First-principles data

Compound, Symmetry, System, Theory, Remark, Result
Ca2LaGaN, P4/mmm, -, HSE06, -, volume 24 Å³/atom
ZrPt₂Se₆ (zirconium platinum selenide), "P3̄m1, no. 164", -, r²SCAN+D3(BJ), -, formation energy -0.8 eV/atom
barium orthothiosilicate, "P2₁/m, no. 11", -, LDA, doubtful: it includes the strain energy of another functional's geometry, formation energy -1.8 eV/atom
CaAgZnSi₂ (calcium silver zinc silicide), "I4̄m2, no. 119", -, HSE06, -, density of states within about 0.2 eV of the Fermi level 0.152 states/eV per atom; shear modulus (Hill average) 49.67 GPa; Young's modulus (Hill average) 122.8 GPa; elastic constant C11 138.8 GPa; elastic constant C12 37.00 GPa; elastic constant C13 48.39 GPa
LuAlWO₆ (lutetium aluminum tungsten oxide), "P312, no. 149", -, mBEEF, -, mean electron effective mass 1.25 m_e
Nb₄CN, "P3̄m1, no. 164", -, BEEF-vdW, -, formation energy -0.7 eV/atom
intermetallic Nb₅Mo₃, "Cmmm, no. 65", on the lattice of V5Mo3, r²SCAN+SOC, -, density of states within about 0.2 eV of the Fermi level 0.577 states/eV per atom
ordered MgTe₀.₂₅Se₀.₇₅, "Pm3̄m, no. 221", -, HSE06, -, theoretical band gap 2.0 eV